1. Ba2MgSr8 in C2/m: r2SCAN mean Bader effective charge QB of Ba 0.60 e, mean Bader effective charge QB of Sr 0.06 e, mean Bader effective charge QB of Mg -1.69 e
2. Ag2MoO5 in C2/c: r2SCAN shifted to the HSE06 gap theoretical absorption threshold measured from the band-gap energy 0.04 eV, photon energy at which the direct absorption coefficient reaches 10 μm⁻¹ 1.01 eV, limiting efficiency of a 0.5-micrometre-thick solar cell based on the direct absorption spectrum 29.8 %
3. As2Cu13S16SnV in Cc: r2SCAN V/N 18 Å³ per atom
4. nickel sulfate in Pmn21: r2SCAN+U electron effective mass along [100] 5.1 m₀, electron effective mass along [001] 36 m₀
5. ZrPt2 in I4/mmm: r2SCAN average imaginary part of the interband relative permittivity (800–2500 nm) 23
6. Ag2H3N11 in P21/c: r2SCAN E_f 0.3 eV per atom
7. GeNi4P in Pnma: r2SCAN energy width ΔE of the hyperbolic window 0.00 eV, average imaginary part of the interband relative permittivity (800–2500 nm) 29
8. As4La3Pd4 in Immm: r2SCAN mean Bader effective charge QB of La 1.62 e, mean Bader effective charge QB of Pd -0.54 e, mean Bader effective charge QB of As -0.68 e
9. AgBiF5 in C2/c: r2SCAN maximum local spin magnetic moment μ_spin within a sphere 0.49 Bohr magnetons, total energy of the lowest non-AM ordering minus that of the lowest AM ordering -2.6 meV per magnetic atom
10. BiNa2O4Sc in P2/m: r2SCAN shifted to the HSE06 gap with spin–orbit coupling n(589 nm, E ⊥ ab) 2.12, b-axis refractive index at 589 nm 2.28, n (E ∥ a, λ = 589 nm) 2.37
11. NiS6Ta3 in P6322: r2SCAN electronic density of states at the Fermi level N(EF) 0.25 per eV per atom
12. Co2MgY2 in P4/mbm: r2SCAN main component Vzz of the EFG tensor at Co 3.99 ×10²¹ V/m², asymmetry parameter η of the Co EFG tensor 0.16, modulus of the cobalt nuclear quadrupole coupling e²Qq/h 40.5 MHz, highest ν_NQR(Co) 8.67 MHz
13. Al3Ge3Sc in R-3: r2SCAN average imaginary part of the interband relative permittivity (800–2500 nm) 13
14. C2Ga2Mn3Ti in P3m1: r2SCAN volume magnetization μ0M 0.38 T, degree of spin polarisation at the Fermi energy -22 %
15. Ag6Ca5Mg in Immm: r2SCAN first-neighbor distance r(Mg–Ag) 2.90 Å, first-neighbor distance r(Ca–Ag) 3.08 Å
16. Ga2MnNa2O6 in C2/m: r2SCAN+U b-axis hole effective mass 1.5 m₀, hole effective mass along a direction 6° from [101] 3.6 m₀, hole effective mass along a direction 12° from [10−1] 9.3 m₀